Simulation summary

| Crystal | Space group | System | Method | Remark | Result |
|---|---|---|---|---|---|
| monoclinic IGZO | P2/m | complex of a hafnium-for-indium substitution and an oxygen self-interstitial, Ga and Zn ordered in rows, charge +1, on the In site with 6 O at 2.17 to 2.23 Å and the O site with 1 Ga at 1.94 Å and 3 In at 2.21 to 2.23 Å | r2SCAN meta-GGA | such values missed their lab check | initial-state O 1s binding-energy shift from the perfect crystal (one atom 3.3 Å from the defect's centre) 0.38 eV; initial-state O 1s binding-energy shift from the perfect crystal (mean over 2 atoms 3.9 Å from the defect's centre) 0.18 eV; initial-state O 1s binding-energy shift from the perfect crystal (one atom 5.9 Å from the defect's centre) 0.68 eV; initial-state O 1s binding-energy shift from the perfect crystal (one atom 6.0 Å from the defect's centre) 0.68 eV; initial-state O 1s binding-energy shift from the perfect crystal (one atom 6.1 Å from the defect's centre) 0.71 eV |
| Au vacancy on Al/Au-terminated fluorite AuAl2(110) | - | ideal cut | RPBE | the same calculation in r2SCAN missed its lab check on pure metals' adatoms; its lowest form is Al vacancy plus Al on Au's site; a lower path may exist; may depend on the cell's size; this ideal face wouldn't be stable in equilibrium | migration barrier (along [-110]) 0.88 eV; activation energy of diffusion, formation plus migration (along [-110], stoichiometric crystal at 300 °C) 1.84 eV; saddle-point energy relative to the unreconstructed defect (along [-110]) 0.77 eV; migration barrier (across [-110]) 1.31 eV; activation energy of diffusion, formation plus migration (across [-110], stoichiometric crystal at 300 °C) 2.27 eV; migration barrier counted from the lowest metastable state on its path (across [-110]) 1.20 eV |
| tungsten-doped In2O3 (Ia-3) with [W_In] = 1.9×10²¹ cm⁻³ (6.25% of that sublattice) | - | periodic array of neutral dopants, site beside 6 O, at the undoped r2SCAN lattice, site symmetry 2, no spin-orbit coupling | TASK on r2SCAN geometries | not checked against measurements; another form is close in energy, and other methods may prefer it | magnetic moment per dopant 2.07 μB; magnetic moment on W 1.66 μB; magnetic moment on W's neighbors -0.10 μB |
| monoclinic hafnium oxide | P2_1/c | diffusion of oxygen-site nitrogen via oxygen vacancies, path: the lowest for long-range travel along one line, charge -1 | HSE06 hybrid DFT | not checked against measurements | migration barrier 3.44 eV |
| Zn-Ti co-doped wurtzite GaN with 12.5% Zn and 12.5% Ti on the cation sites | - | stress-free, one quasi-random Ga36Zn6Ti6N48 cell, lowest unconstrained path found for polarization reversal in 48 formula units | DFT-LDA | not checked against measurements | switching barrier 97.3 meV per formula unit |
| amorphous In-Ga-Zn oxide (In:Ga:Zn = 1:1:2) | - | O atom (bonded to 3 In; 2.70 Å from the defect) at an O vacancy holding two H (charge 0; as two H on metals; the missing O was bonded to 3 In and 1 Zn; nearest metals In at 2.1 Å, Zn at 2.3 Å, In at 2.5 Å, In at 2.6 Å and Zn at 3.4 Å) | r2SCAN meta-GGA | such values missed their lab check; a learned potential made the glass; includes a lasting rearrangement of the glass | quadrupole coupling C_Q of ¹⁷O 2.28 MHz; field-gradient asymmetry η 0.51 |
| Mn segregated at the Σ7 (321)[-111] symmetric tilt grain boundary in fcc Cu | - | substituting for Cu 3.4 Å from the boundary plane, one solute atom per 0.96 nm² | r2SCAN meta-GGA | this method missed its lab check | segregation energy from a substitutional site in bulk Cu (negative if bound) -0.06 eV |
| intralayer interstitial S in free-standing monolayer PtS2 (1T phase) | - | - | r2SCAN+rVV10+SOC | the same atoms are lower as another defect; such values missed their lab check | transition level above valence band (+2/+1) -0.65 eV; transition level below conduction band (+2/+1) 2.66 eV; transition level relative to the vacuum level (+2/+1) -7.25 eV; transition level above valence band (+1/0) 0.36 eV; transition level below conduction band (+1/0) 1.65 eV; transition level relative to the vacuum level (+1/0) -6.24 eV |
| V_O in a-In-Ga-O (In:Ga = 1:1) | - | mean over 4 sites with 2 In + 1 Ga around the O site | HSE06 hybrid DFT | a learned potential made the glass; not checked against measurements; the RPA puts such levels lower in energy; some of its traps are shallow in r2SCAN, and may ionise in a larger cell | transition level below conduction band (+2/0) 0.27 eV; transition level below conduction band (+2/0, after any downhill hop at each charge) 0.23 eV; transition level below conduction band (+2/0, with both charges kept at one site) 0.27 eV |
| removal of OH from gaseous HNO3 to leave NO2 | - | parent molecule: nitric acid | B2GP-PLYP-D3(BJ)//ωB97X-D3(BJ) | not checked against measurements | bond dissociation energy at 0 K 1.91 eV |
| unimolecular gas-phase decomposition of the rearranged CHClBr2 monocation to CClBr2 + H⁺ | - | - | ωB97M-V//ωB97X-D3(BJ) | not checked against measurements | dissociation energy at 0 K 7.27 eV |
| an adlayer of atomic I on Ni/Si-terminated NiSi(111) | - | 1.16 nm² cell | rev-vdW-DF2 | not checked against measurements | mean formation energy per adsorbate (6.0 per nm², against I2(g)) -1.32 eV; mean formation energy per adsorbate (6.9 per nm², against I2(g)) -1.21 eV; mean formation energy per adsorbate (7.8 per nm², against I2(g)) -1.10 eV |
| wurtzite AlN with Be on 25% of the cation sites and Ge on 25% of the cation sites | - | stress-free, one quasi-random Al24Be12Ge12N48 cell | r2SCAN+rVV10 | this method missed its lab check | optical permittivity perpendicular to c 4.64; optical permittivity along c 4.81 |
| reaction RhCl(OH)(g) + e⁻ → RhCl⁺(g) + OH⁻(g) + e⁻ | - | - | CCSD(T)//ωB97X-D3(BJ) | not checked against measurements | thermochemical threshold energy at 0 K 10.25 eV |
| 1L-MoSe2 on polar 1L-Ga2Se3 (α-In2Se3 type) | - | 2×2 on √3×√3 cells, rotated by 30°, the polar layer strained to fit, the polar layer's dipole towards MoSe2, which lies on its fourfold side | r2SCAN+rVV10 | not checked against measurements | valence band maximum relative to the vacuum above (at 0.50 of the way from Γ to K in the supercell's folded zone) -5.254 eV; share of the valence band maximum on layer 1 from the bottom 100 %; share of the valence band maximum on layer 2 from the bottom 0.00 %; conduction band minimum relative to the vacuum above (at K in the supercell's folded zone) -3.999 eV; share of the conduction band minimum on layer 1 from the bottom 0.00 %; share of the conduction band minimum on layer 2 from the bottom 100 % |
| asymmetric CSL grain boundary in bcc W (Σ = 27, 35.4°, (1 -4 1)/(-11 -4 5)) with an O interstitial | - | site ranked 3 of 88 from the most stable by a learned potential, 0.78 solute atoms per nm² | DFT (PBEsol) | not checked against measurements | segregation energy from its most stable site in bulk W (negative if bound) -3.17 eV |
| Al(CH3)3Br_ads → Al(CH3)3_ads + Br_ads on aluminum-terminated Al3Ti(110) | - | - | optB88-vdW//rev-vdW-DF2 | the same calculation in rev-vdW-DF2 missed its lab check; only an estimate, as no saddle converged | activation barrier from the adsorbed reactant 0.22 eV |
| Mo cluster of 2 atoms on θ-TaN(0001) with the next N layer fully replaced by NH | - | - | DFT (PBEsol) | an idealized termination; the same calculation in r2SCAN+rVV10 missed its lab check; reactions weren't searched for, so a lower one may exist | energy of a form that breaks surface bonds, relative to the lowest intact form -1.56 eV |
| tetragonal iridium oxide | P4_2/mnm | r2SCAN structure | LAK | - | ballistic conductance per area (across the (001) plane) 0.514 ×10¹⁵ S/m²; ballistic conductance per area (across the (100) plane) 0.687 ×10¹⁵ S/m²; ballistic conductance per area (across the (110) plane) 0.650 ×10¹⁵ S/m²; ballistic conductance per area (across the (101) plane) 0.574 ×10¹⁵ S/m²; ballistic conductance per area (across the (111) plane) 0.605 ×10¹⁵ S/m² |
| non-crystalline TiO2 with 4.1 surface OH groups per square nanometer | - | reaction O-H* + HfCpCl3 → O-Hf(C5H5)Cl2* + HCl (HfCpCl3 = trichloro(cyclopentadienyl)hafnium), 1.46 nm² cell | rev-vdW-DF2//r2SCAN+rVV10 | not checked against measurements; one patch of a glass that a learned potential made | reaction energy (from the separated reactants to the adsorbed products) -1.05 eV; reaction energy (from the separated reactants to the separated products) -0.61 eV; desorption energy of the gaseous product 0.43 eV |
| gaseous dicobalt hexacarbonyl tert-butylacetylene (CCTBA) | - | C atom (bonded to 4 C), isolated molecule | HSE06 ΔSCF on r2SCAN+rVV10 geometries | - | core-level C 1s binding energy (from the vacuum level, calibrated to one measured line) 291.17 eV; core-level C 1s binding-energy shift (relative to C bonded to 4 H in gaseous CH4) 0.33 eV |
| Cl/Si(001)-(2×1) with ε∥ = +3.0% | - | reaction SiH4(g) + Cl* → H* + SiH3Cl(g) (exchange with a surface group; the two bonds swap partners) at a surface Si atom, 2.51 nm² cell | rev-vdW-DF2//r2SCAN+rVV10 | not checked against measurements | adsorption energy before reaction (negative if bound) -0.12 eV; reaction energy (from the separated reactants to the separated products) 0.04 eV; reaction energy (from the separated reactants to the adsorbed products, before desorption) -0.05 eV; desorption energy of the gaseous product 0.08 eV |
| gas-phase reaction SiEtF3 → SiEtF2 + F | - | - | a collision-limit estimate on PBE0-D3(BJ) | not checked against measurements | log10 of an upper bound on the high-pressure rate constant in s⁻¹ (200 °C) -54.8; log10 of an upper bound on the high-pressure rate constant in s⁻¹ (300 °C) -42.2; log10 of an upper bound on the high-pressure rate constant in s⁻¹ (400 °C) -33.3 |
| MgSiO3 with an amorphous structure | - | reaction Si-O + HF → Si-F + H-O of one molecule with one Si-O bond, lowest found in a search over such bonds | PBE0-D3(BJ) on r2SCAN+rVV10 geometries | the same calculation in r2SCAN+rVV10 missed its lab check on reaction energies; a learned potential made the glass; the search is unsure in glasses with a metal | reaction energy (from the free gas and the empty glass, negative if favourable) -1.05 eV |